DFT results

Formula, Case, Method, Remark, Result
the aqueous cleavage of the Ge-H bond of Ge(SiH3)F2-H (a cluster model of SiGe) by HF2⁻, "3 further explicit waters, etchant at 1 mol/L, associative path", ωB97M-V/C-PCM//B3LYP-D4, this method missed its lab check; the change with temperature is unreliable; ωB97M-V's barriers for Ge and SiGe are far above those from measured etch rates, log10 of the pseudo-first-order Eyring rate constant per bond in s⁻¹ at 80 °C and 1 mol/L etchant -3.8
the aqueous cleavage of the Si-O bond of Si(OSi(OH)3)2F-OSi(OH)3 (a cluster model of SiO2) by F⁻, "3 further explicit waters, etchant at 1 mol/L, associative path", LC-ωPBE-D3(BJ)/SMD//B3LYP-D4, this method missed its lab check; the change with temperature is unreliable, log10 of the pseudo-first-order Eyring rate constant per bond in s⁻¹ at 80 °C and 1 mol/L etchant 1.6
the aqueous oxidation of the Ge-Sn bond of GeH2(OH)-SnH3 (a cluster model of GeSn) by H2O2, "3 further explicit waters, etchant at 1 mol/L, one-step oxidation", LC-ωPBE-D3(BJ)/SMD//B3LYP-D4, "this method missed its lab check; the change with temperature is unreliable; B3LYP-D4 and ωB97M-V disagree, so the saddle may be misplaced", log10 of the pseudo-first-order Eyring rate constant per bond in s⁻¹ at 80 °C and 1 mol/L etchant -15.5
the aqueous cleavage of the Si-H bond of Si(SiH3)3-H (a cluster model of silicon) by HF, "3 further explicit waters, etchant at 1 mol/L, direct path with no adduct", PBE0-D3(BJ)/SMD//B3LYP-D4, this method missed its lab check; the change with temperature is unreliable, log10 of the pseudo-first-order Eyring rate constant per bond in s⁻¹ at 80 °C and 1 mol/L etchant -4.3
"Si(GeH3)2(SiH3)-H + CH3CO3H reaction in water (Si-H bond oxidation, SiGe cluster model)", "3 additional explicit water molecules, 1 M etchant, single-step oxidation", PBE0-D3(BJ)/SMD//B3LYP-D4, "this method missed its lab check; the change with temperature is unreliable; B3LYP-D4 and ωB97M-V disagree, so the saddle may be misplaced", log10 of the pseudo-first-order Eyring rate constant per bond in s⁻¹ at 80 °C and 1 mol/L etchant -4.6
cleavage of the Si–H bond in Si(SiH3)(OH)2-H (Si cluster model) by aqueous OH⁻, "3 extra explicit H2O, [etchant] = 1 M, associative pathway", PBE0-D3(BJ)/SMD//B3LYP-D4, this method missed its lab check; the change with temperature is unreliable, log10 of the pseudo-first-order Eyring rate constant per bond in s⁻¹ at 80 °C and 1 mol/L etchant 5.5
the aqueous cleavage of the Si-O bond of Si(OH)F2-OH by OH⁻, "3 further explicit waters, etchant at 1 mol/L, associative path", DLPNO-CCSD(T)/CBS//B3LYP-D4 plus ωB97M-V/SMD solvation, this method missed its lab check; the change with temperature is unreliable, log10 of the pseudo-first-order Eyring rate constant per bond in s⁻¹ at 80 °C and 1 mol/L etchant 1.2
aqueous cleavage of the Sn-O bond of Sn(OH)3-OSn(OH)2CH3 (a cluster model of a tin-oxo resist) by OH⁻, "with 3 extra water molecules treated explicitly, 1 mol L⁻¹ etchant, via hydrolysis", PBE0-D3(BJ)/SMD//B3LYP-D4, "this method missed its lab check; the change with temperature is unreliable; the metal has fewer neighbors than in many solids, so may react far more easily than its film; the metal may hold too few waters; ωB97M-V's barriers on metals are below measured ones; forms with a further bridge, which can be much lower, were left out", log10 of the pseudo-first-order Eyring rate constant per bond in s⁻¹ at 80 °C and 1 mol/L etchant 9.4
the aqueous cleavage of the Si-O bond of Si(OSiH3)(OH)2-OSiH3 (a cluster model of SiO2) by NH2O⁻, "3 further explicit waters, etchant at 1 mol/L, associative path", PBE0-D3(BJ)/SMD//B3LYP-D4, this method missed its lab check; the change with temperature is unreliable, log10 of the pseudo-first-order Eyring rate constant per bond in s⁻¹ at 80 °C and 1 mol/L etchant 2.9
rupture of the Ge–Si bond of GeH2(SiH3)-SiH3 (a molecular model of SiGe) in water on attack by HO2⁻ (whose O–O linkage stays intact), "microsolvated by 3 additional H2O, c(etchant) = 1 mol/L, direct path without an adduct", r2SCAN-D4/SMD//B3LYP-D4, "this method missed its lab check; the change with temperature is unreliable; rough, as its top isn't a saddle; ωB97M-V's barriers for Ge and SiGe are far above those from measured etch rates", log10 of the pseudo-first-order Eyring rate constant per bond in s⁻¹ at 80 °C and 1 mol/L etchant -6.8
"breaking of the In-N bond in a cluster model of InN, In(OH)2(H2O)-NHIn(OH)2(H2O), by HF with H3O⁺ participation in the aqueous phase", "3 more waters included explicitly, 1 mol dm⁻³ etchant with its components already associated, metal first takes up the new ligand", PBE0-D3(BJ)/SMD//B3LYP-D4, "this method missed its lab check; the change with temperature is unreliable; the metal has fewer neighbors than in many solids, so may react far more easily than its film; the metal may hold too few waters; ωB97M-V's barriers on metals are below measured ones; forms with a further bridge, which can be much lower, were left out", log10 of the Eyring rate constant per bond (s⁻¹) at 80 °C and 1 M preassociated etchant 3.3
"solution-phase oxidation by HO2⁻ of the Ge–Si linkage in Ge(SiH3)(OH)2–SiH3 (a cluster mimicking SiGe, with water as solvent)", "4 more waters included explicitly, 1 mol dm⁻³ etchant, oxidation proceeds stepwise", r2SCAN-D4/SMD//B3LYP-D4, this method missed its lab check; the change with temperature is unreliable; ωB97M-V's barriers for Ge and SiGe are far above those from measured etch rates, log10 of the pseudo-first-order Eyring rate constant per bond in s⁻¹ at 80 °C and 1 mol/L etchant 8.7
cleavage of the Ge–Si bond by aqueous NH2O⁻ in the Ge(SiH3)(OH)2-SiH3 cluster model of SiGe, "3 extra explicit H2O, [etchant] = 1 M, associative pathway", ωB97M-V/C-PCM//B3LYP-D4, this method missed its lab check; the change with temperature is unreliable; ωB97M-V's barriers for Ge and SiGe are far above those from measured etch rates, log10 of the pseudo-first-order Eyring rate constant per bond in s⁻¹ at 80 °C and 1 mol/L etchant 1.3
aqueous cleavage of the B-N bond of B(NH2)(OH)-NHB(NH2)2 (a cluster model of boron nitride) by OH⁻, "3 extra explicit H2O, [etchant] = 1 M, associative pathway", DLPNO-CCSD(T)/CBS//B3LYP-D4 plus ωB97M-V/SMD solvation, this method missed its lab check; the change with temperature is unreliable, log10 of the pseudo-first-order Eyring rate constant per bond in s⁻¹ at 80 °C and 1 mol/L etchant -1.8
the aqueous cleavage of the Zr-O bond of Zr(OH)3-OSi(OH)3 (a cluster model of a silicate of Zr) by OH⁻, "3 further explicit waters, etchant at 1 mol/L, hydrolysis", ωB97M-V/C-PCM//B3LYP-D4, "this method missed its lab check; the change with temperature is unreliable; the metal has fewer neighbors than in many solids, so may react far more easily than its film; the metal may hold too few waters; ωB97M-V's barriers on metals are below measured ones; forms with a further bridge, which can be much lower, were left out", log10 of the pseudo-first-order Eyring rate constant per bond in s⁻¹ at 80 °C and 1 mol/L etchant 4.5
aqueous cleavage of the Ge-S bond of Ge(OH)3-SGeH3 (a cluster model of sulfur-passivated germanium) by HF with H3O⁺, associative route in 1 M pre-associated etchant with 3 extra explicit solvent waters, r2SCAN-D4/SMD//B3LYP-D4, this method missed its lab check; the change with temperature is unreliable, log10 of the Eyring rate constant per bond (s⁻¹) at 80 °C and 1 M preassociated etchant 2.8
the aqueous cleavage of the As-O bond of As(OH)2-OAs(OH)2 (a cluster model of the native oxide of a III-V compound of As) by HF with H3O⁺, "3 further explicit waters, etchant at 1 mol/L, its parts already together, direct path with no adduct", LC-ωPBE-D3(BJ)/SMD//B3LYP-D4, this method missed its lab check; the change with temperature is unreliable, log10 of the Eyring rate constant per bond (s⁻¹) at 80 °C and 1 M preassociated etchant 2.8
the aqueous cleavage of the Ge-Ge bond of Ge(SiH3)2(OH)-GeH3 (a cluster model of SiGe) by HF2⁻, "3 further explicit waters, etchant at 1 mol/L, direct path with no adduct", LC-ωPBE-D3(BJ)/SMD//B3LYP-D4, this method missed its lab check; the change with temperature is unreliable; ωB97M-V's barriers for Ge and SiGe are far above those from measured etch rates, log10 of the pseudo-first-order Eyring rate constant per bond in s⁻¹ at 80 °C and 1 mol/L etchant -11.8
cleavage of the Si–F bond in Si(SiH3)3–F (a cluster model of halogen-etched silicon) by NH3 in aqueous solution, "3 extra explicit H2O, [etchant] = 1 M, associative pathway", PBE0-D3(BJ)/SMD//B3LYP-D4, this method missed its lab check; the change with temperature is unreliable, log10 of the pseudo-first-order Eyring rate constant per bond in s⁻¹ at 80 °C and 1 mol/L etchant 0.0
OH⁻-mediated Si–N bond breaking in the SiF3-NH2 cluster model of silicon nitride in water, "3 extra explicit H2O, [etchant] = 1 M, associative pathway", LC-ωPBE-D3(BJ)/SMD//B3LYP-D4, this method missed its lab check; the change with temperature is unreliable; ωB97M-V's Si-N barriers are far below those from measured etch rates, log10 of the pseudo-first-order Eyring rate constant per bond in s⁻¹ at 80 °C and 1 mol/L etchant 4.6
the aqueous oxidation of the Ge-Si bond of GeH2(SiH3)-SiH3 (a cluster model of SiGe) by H2O2 with HCl, "3 further explicit waters, etchant at 1 mol/L, its parts already together, one-step oxidation", r2SCAN-D4/SMD//B3LYP-D4, this method missed its lab check; the change with temperature is unreliable; ωB97M-V's barriers for Ge and SiGe are far above those from measured etch rates, log10 of the Eyring rate constant per bond (s⁻¹) at 80 °C and 1 M preassociated etchant -1.7
aqueous cleavage of the Si-O bond of Si(OH)3-OAl(OH)3⁻ (a cluster model of a silicate of Al) by H3PO4, "3 extra explicit H2O, [etchant] = 1 M, associative pathway", LC-ωPBE-D3(BJ)/SMD//B3LYP-D4, "this method missed its lab check; the change with temperature is unreliable; the metal has fewer neighbors than in many solids, so may react far more easily than its film; the metal may hold too few waters; forms with a further bridge, which can be much lower, were left out", log10 of the pseudo-first-order Eyring rate constant per bond in s⁻¹ at 80 °C and 1 mol/L etchant 1.8; log10 of the pseudo-first-order Eyring rate constant per bond in s⁻¹ at 160 °C and 1 mol/L etchant 2.1
Ge–Si bond cleavage in GeH(SiH3)F-SiH3 (a cluster model of SiGe) by F⁻ in aqueous solution, "3 extra explicit H2O, [etchant] = 1 M, associative pathway", LC-ωPBE-D3(BJ)/SMD//B3LYP-D4, this method missed its lab check; the change with temperature is unreliable; ωB97M-V's barriers for Ge and SiGe are far above those from measured etch rates, log10 of the pseudo-first-order Eyring rate constant per bond in s⁻¹ at 80 °C and 1 mol/L etchant -12.7
"breaking of the Ga-O bond in a cluster model of Ga2O3, GaF2(H2O)-OGa(OH)2(H2O), by HF with H3O⁺ participation in the aqueous phase", "3 more waters included explicitly, 1 mol dm⁻³ etchant with its components already associated, metal first takes up the new ligand", ωB97M-V/C-PCM//B3LYP-D4, "this method missed its lab check; the change with temperature is unreliable; the metal has fewer neighbors than in many solids, so may react far more easily than its film; the metal may hold too few waters; ωB97M-V's barriers on metals are below measured ones; forms with a further bridge, which can be much lower, were left out", log10 of the Eyring rate constant per bond (s⁻¹) at 80 °C and 1 M preassociated etchant 6.1